Within DFT (PBEsol), the (100) surface of CeIr2Ge2 (P4/nmm) (4.2 Å film) (remark: doubtful) is found to have a density of states within about 0.2 eV of the Fermi energy of 0.927 states/eV per atom. Within rev-vdW-DF2, a film, in (010) orientation, of yttrium silicide (Y3Si) (approximately 14 Å thick) is found to have an electron work function of 3.1 eV. Ba4Cd3O4S4Zn (Cm) was studied in DFT (r2SCAN) (remark: doubtful: it includes the strain energy of another functional's geometry), where its heat of formation equals -1.9 eV atom⁻¹. Within DFT (PBEsol), murdochite-type Mg6MnO8 is found to have a K0 of 145 GPa. Within hybrid DFT (HSE06), the (010) surface of ytterbium iron germanide (YbFeGe) (C2/m) (4.1 Å thin film) is found to have a calculated bandgap energy of 0.0 eV. The (001) surface of CaMn4Ge6 (I-42m) (4.4 Å film) was studied in hybrid DFT (HSE06) (remark: doubtful), where its electron work function equals 4.4 eV. Sc substituting for Nb in 2H-NbSe2 (P63/mmc) (25% Sc) was studied in v2-sregTM, where its density of states within about 0.4 eV of the Fermi energy equals 0.768 states/eV per atom. The (111) surface of VMo (Fd-3m) (10.5 Å film) was studied in DFT (PBEsol), where its density of states within about 0.2 eV of the Fermi energy equals 0.974 states/eV per atom.